First-principles data

We ran rev-vdW-DF2 on PNO2H6 (C2/m) and found that its DOS within ~0.2 eV of EF is 0.539 states/eV per atom.
We ran r2SCAN+rVV10 on trigonal vanadium tungsten selenide (VW2Se6) (No. 162) (remark: doubtful) and found that its DOS within ~0.2 eV of EF is 0.340 states/eV per atom.